Task: estimate the DFT-r2SCAN result for MgPt2Ge (Cmcm).
Answer: calculated SOC-corrected band gap 0.00 eV

Q: What does r²SCAN+U give for Ba<sub>3</sub>MgMo<sub>2</sub>O<sub>9</sub> (No. 5)?
A: The stiffness matrix element C<sub>11</sub> is 246 GPa, the stiffness matrix element C<sub>12</sub> is 80.0 GPa, the stiffness matrix element C<sub>13</sub> is 72.0 GPa, the stiffness matrix element C<sub>22</sub> is 250 GPa, the stiffness matrix element C<sub>23</sub> is 74.1 GPa and the stiffness matrix element C<sub>33</sub> is 252 GPa.